* LuOI (P4/nmm): r²SCAN+D4 volumetric mass density 7.67 g/cm3, decomposition energy (negative if stable) -80 meV/atom
* Rh$_2$TlSi (Pmmn): DFT (r2SCAN) volume 17.0 A^3/atom